DFT results

compound & space group & theory & result \\
\hline
La8RhPt2 & C2/m & r²SCAN & J$_{s}$ 0.035 T; spin polarization at E$_{F}$ 8 % \\
V$_{5}$Mn$_{4}$Pd & P4/mmm & r²SCAN & J$_{s}$ 0.096 T; spin polarization at E$_{F}$ 24 % \\
RbCeCu$_{2}$F$_{8}$ & I422 & r2SCAN+U & J$_{s}$ 0.064 T \\
NiIrCl6 & P-31c & r2SCAN+U+rVV10 & J$_{s}$ 0.067 T; spin polarization at E$_{F}$ 100 % \\
CrPt5As & P4/mmm & r²SCAN & J$_{s}$ 0.36 T; spin polarization at E$_{F}$ 78 % \\
Rb₃Sr₂US₆ & C2/m, no. 12 & r2SCAN+rVV10 & J$_{s}$ 0.033 T \\
EuCuScSeS$_{2}$ & Cmcm & r²SCAN & J$_{s}$ 0.65 T \\
CrMn$_{3}$ & P4/mmm & r²SCAN & J$_{s}$ 0.091 T; spin polarization at E$_{F}$ -3 % \\